First-principles data

cubic MoZnSrBaO6 (F-43m); LDA; G_VRH: 77.81 GPa; VRH Young's modulus: 201.1 GPa; second-order elastic constant C11: 249.7 GPa; second-order elastic constant C12: 116.7 GPa; second-order elastic constant C44: 86.44 GPa
Hg3ZnTe4 (Pm); GGA-PBEsol; G_VRH: 15.14 GPa; VRH Young's modulus: 40.66 GPa; highest zone-center phonon frequency of the computed cell: 171.5 1/cm; Poisson's ratio from the Hill-averaged bulk and shear moduli: 0.343; longitudinal sound velocity v_l (polycrystalline): 2.911 km s⁻¹; transverse wave speed c_T in a polycrystalline solid: 1.425 km s⁻¹
Ba2CaCl6 (P-62m); PET-OMat-S (machine-learned potential); G_VRH: 13.94 GPa; VRH Young's modulus: 37.03 GPa; second-order elastic constant C11: 53.04 GPa; second-order elastic constant C12: 31.27 GPa; second-order elastic constant C13: 25.57 GPa; second-order elastic constant C33: 52.26 GPa
Ga6NP4As (P3m1); GGA-PBEsol; G_VRH: 46.72 GPa; VRH Young's modulus: 118.9 GPa; second-order elastic constant C11: 149.2 GPa; second-order elastic constant C12: 61.33 GPa; second-order elastic constant C13: 45.31 GPa; second-order elastic constant C33: 183.7 GPa
YInN2 (I41/amd); PET-OMAD-S+D3(BJ) (machine-learned potential); G_VRH: 99.70 GPa; VRH Young's modulus: 250.1 GPa; second-order elastic constant C11: 291.6 GPa; second-order elastic constant C12: 78.46 GPa; second-order elastic constant C13: 116.0 GPa; second-order elastic constant C33: 334.9 GPa
tetragonal GaAlTe5 (I-4); PET-OMAD-S (machine-learned potential); G_VRH: 21.05 GPa; VRH Young's modulus: 47.92 GPa; highest zone-center phonon frequency of the computed cell: 308.7 1/cm; mixing energy relative to Ga2Te5 and Al2Te5 in the I4/m structure: 0.898 meV/atom; Poisson's ratio from the Hill-averaged bulk and shear moduli: 0.139; longitudinal sound velocity v_l (polycrystalline): 2.948 km s⁻¹
trigonal CdBaO2 (P3_121); MACE-MPA-0+D3(BJ) (machine-learned potential); G_VRH: 11.31 GPa; VRH Young's modulus: 32.24 GPa; second-order elastic constant C11: 94.62 GPa; second-order elastic constant C12: 81.05 GPa; second-order elastic constant C13: 52.07 GPa; second-order elastic constant C33: 92.09 GPa
Co4AlSi3 (Im-3m); PET-OMat-S (machine-learned potential); G_VRH: 62.58 GPa; VRH Young's modulus: 169.1 GPa; highest zone-center phonon frequency of the computed cell: 381.7 1/cm; mixing energy relative to CoSi and CoAl in the Pm-3m structure: -28.16 meV/atom; Poisson's ratio from the Hill-averaged bulk and shear moduli: 0.351; longitudinal sound velocity v_l (polycrystalline): 6.442 km s⁻¹